r2SCAN meta-GGA run on amorphous InGaZnO4 with a low mass density of 5.24 g cm⁻³, O atom (bonded to 2 In and 1 Zn; 2.98 Å from the defect) at interstitial H (charge +1; as a hydroxyl; nearest metals Zn at 2.4 Å, Zn at 2.4 Å, In at 2.7 Å, In at 2.7 Å and In at 2.7 Å) (remark: not checked against measurements; a learned potential made the glass; without the cell's charged background, about 0.2 eV higher per unit of positive charge; with the core hole its sign may differ) finished: initial-state chemical shift of the O 1s binding energy from its mean in the defect-free film = -0.49 eV, O 1s BE shift (initial state only, same atom, defective minus pristine) = -0.16 eV